Computed values

[HISS+SOC] Al2BAs3(100) surface (#44), 11.2 Å thin film: calculated direct band gap = 1.926 eV
[PBEsol] MgBi2O4(010) surface (#12), 5.0 Å thin film: calculated direct band gap = 1.814 eV
[HISS] CsKC2(010) surface (#62), 5.9 Å thin film: calculated direct band gap = 3.557 eV
[HSE06] LiCl (lithium chloride), film, in (110) orientation,, thickness ~12 Å, Na replacing the outermost Li atoms: calculated direct band gap = 4.462 eV
[HSE06] AgAsO3(110) surface (#12), 4.1 Å thin film: calculated direct band gap = 3.173 eV
[HSE06] RbAuCdS2(001) surface (#54), 3.5 Å thin film: calculated direct band gap = 2.617 eV
[PBEsol] Cs2UO4 (caesium uranate) (#139), (100) surface, 8.7 Å thin film: calculated direct band gap = 1.426 eV
[TASK] γ′-gallium monoselenide, free-standing 2D crystal, 3-layer: calculated direct band gap = 2.416 eV; vs experimental value: bulk GaSe (phase not stated): smallest direct gap = 2.11 eV (77 K, at zone centre, electroreflectance)